DFT results

ZrZnBi2O6 (space group R3, #146) was studied in hybrid DFT (HSE06), where its calculated band gap Eg equals 4.26 eV.

Within hybrid DFT (HSE06), CoC6N6H3 (space group P-31m) is found to have a calculated band gap Eg of 6.74 eV.

Within hybrid DFT (HSE06), MnFe3(PO4)4 (space group Pmn21) is found to have a calculated band gap Eg of 3.16 eV.

Within hybrid DFT (HSE06), Cs4AmF10 (space group C2/m) is found to have a calculated band gap Eg of 2.48 eV.

CrInCu2O4 (space group P-3m1, #164) was studied in hybrid DFT (HSE06), where its calculated band gap Eg equals 2.14 eV.

Hg3Te2S (space group Cmc21, #36) was studied in hybrid DFT (HSE06), where its calculated band gap Eg equals 0.13 eV.

MnCrTi3(PO4)6 (space group P1) was studied in hybrid DFT (HSE06), where its calculated band gap Eg equals 1.66 eV.

TiCa2NaCl8 (space group P2/m, #10) was studied in r²SCAN+U+rVV10, where its calculated band gap Eg equals 1.86 eV.